formula & space group & method & result \\
\hline
C14H14MnN10 & P21/c & r²SCAN+rVV10 shifted to the HSE06 gap & calculated absorption threshold measured from the band-gap energy 0.06 eV; photon energy at which the direct absorption coefficient reaches 10 μm⁻¹ 3.75 eV; direct-transition absorption coefficient α(589 nm) 3.8 per μm; theoretical maximum power conversion efficiency of a 0.5 μm thick solar cell from direct absorption 13.7 % \\
Rb4Pa3Si4O17 & C2/m & DFT-r2SCAN & net magnetic moment μ 0.0 μB/atom \\